DFT results

We ran r²SCAN+rVV10//rev-vdW-DF2 on the reaction Al(CH3)3F* + RuF4* → Al(CH3)2F* + Ru(CH3)F4* on Ru(0001) (remark: the same calculation in rev-vdW-DF2 missed its lab check; a bond is so stretched that an adsorbate may be little more than its pieces; a pose with a barely broken bond is lower; the path may not begin at the reactant's pose; only an estimate, as no saddle converged; a reactant or product has no intact minimum; further bonds break past the saddle) and found that its E_act vs. separately adsorbed reactants is 1.47 eV.

We ran RPBE//rev-vdW-DF2 on the reaction Mo(C6H6)2* + O* → Mo(C6H6)* + cyclo[CH(O)CHCHCHCHCH]* on Mo(321) (remark: a much lower path may exist; only an estimate, as no saddle converged) and found that its E_act vs. separately adsorbed reactants is 2.33 eV.